First-principles data

HSE06 at r2SCAN's lattice run on alpha-quartz SiO2 in No. 154, point defect C_{O}, charge -1, C1 symmetry, atom: the defect's C, with 2 Si as neighbours finished: Einstein frequency along the stiffest axis (all other atoms fixed) = 1049 cm⁻¹